According to rev-vdW-DF2, HNEt2 adsorbed on bare W(110) (coverage 0.88 per nm², intact) has a shortest bond from adsorbate N to surface W of 2.33 angstrom.